DFT results

| crystal | space group | system | functional | remark | result |
|---|---|---|---|---|---|
| H₂O₂* + Cl* → OOH* + HCl* step on the (0001) surface of Co | - | - | harmonic transition-state theory on RPBE//rev-vdW-DF2 | only an estimate, as no saddle converged; a reactant or product has no intact minimum | log10 of the forward rate constant in s⁻¹ (200 °C, per site at unit coverages) -1.8; log10 of the forward rate constant in s⁻¹ (300 °C, per site at unit coverages) 0.8; log10 of the forward rate constant in s⁻¹ (400 °C, per site at unit coverages) 2.6 |
| hydrolysis of the Ge-Ge bond in GeH₂(GeH₃)-GeH₃ (a cluster model of germanium) in aqueous solution | - | with 1 more explicit water, in pure H2O, direct path bypassing any adduct | LC-ωPBE-D3(BJ)/SMD//B3LYP-D4 | this method missed its lab check; the change with temperature is unreliable; a lower path may exist; ωB97M-V's barriers for Ge and SiGe are far above those from measured etch rates | log10 of the Eyring rate per bond in s⁻¹ (80 °C, in pure water) -19.1; log10 of the Eyring rate per bond in s⁻¹ (160 °C, in pure water) -14.3 |
| zinc-blende SiGe | - | Ag at the Si position, an ordered alloy, charge +1, spin 1, about Cs symmetry, nucleus: Si with 4 Ge at 2.40 Å, 10.05 Å from the atom with the most spin, mean of 2 alike | hybrid DFT (HSE06) | - | net spin on the atom (in its Voronoi cell) 0.016 electrons; net s spin on the atom (in its PAW sphere) 0.001 electrons; net p spin on the atom (in its PAW sphere) 0.007 electrons; net d spin on the atom (in its PAW sphere) 0.001 electrons |
| C | Fd-3m | Mg on C's site next to a vacancy of C, net spin 1 μB at charge +1 and 0 μB at charge 0 | hybrid DFT (HSE06) | the spin is unsure; may be a broken-symmetry spin state | mass-weighted displacement ΔQ between the charge states (+1/0) 0.37 amu^½ Å; largest displacement of an atom between the charge states (+1/0) 0.04 Å |
| CHF₃ on clean MgO(100) | - | non-dissociative adsorption, θ = 0.71 nm⁻² | r²SCAN+rVV10 | - | deformation energy of the surface 0.02 eV; deformation energy of the adsorbate 0.01 eV; interaction energy of the deformed adsorbate and surface -0.41 eV; nonlocal dispersion term of the adsorption energy -0.16 eV; zero-point energy change on adsorption 0.02 eV; highest harmonic wavenumber of the adsorbate 3144 cm-1 |
| OH/H-terminated Si(100)-(2×1) (one of each per dimer, all OH on the same side of the dimer row) | - | band of the Mo-Cl stretch of Cl bonded to Mo (mixed with the skeletal bend at Mo bonded to Cl and three O; one mode per cell) at the reacting site after the step O-H* + MoO2Cl2 → O-MoO2Cl* + HCl, 1.2 nm² per periodic cell | DFT (PBEsol) | not checked against measurements; the product may have lower forms; rough, from few k-points | infrared intensity (per cell, summed over both in-plane directions) 78 km/mol |
| gas-phase dissociative electron attachment e⁻ + SePh2 → SePh + Ph⁻ | - | - | r²SCAN-D4//ωB97X-D3(BJ) | not checked against measurements | thermochemical threshold energy at 0 K 1.99 eV |
| AlSb (aluminium antimonide) | F4̄3m | Al PKA, PKA bonded to 4 Sb, 144-atom supercell, T = 0 K, recoil about 3° off [110] and 38° from the direction to a bonded neighbor, impact parameter 0.2 Å with the Al atom 4.4 Å ahead | r²SCAN molecular dynamics | not checked against measurements; the damage lies in a narrow window, as a stronger kick left none | threshold displacement energy (for any lasting damage) 11.4 eV; threshold displacement energy (for a Frenkel pair, not necessarily of the struck atom) 23.7 eV |